Calculated properties

* a shorted capacitor of wurtzite Al0.67Sc0.33N (0001) between Ta(111) electrodes, 8 cation planes thick, ordered alloy with zigzag chains of the rarer cation, bcc Ta strained to fit the film, single domain, at the interface that the polarization points away from: r2SCAN+rVV10 (remark: not checked against measurements; the electrode is strained by up to 5.3%; an electrode reconstructed; an interface reacted) N<sub>contacts</sub>/A for Sc(film)–Ta(electrode) 12.1 per nm², shortest Sc(film)–Ta(electrode) distance 3.05 angstrom, mean interfacial bond length between film Sc and electrode Ta 3.34 angstrom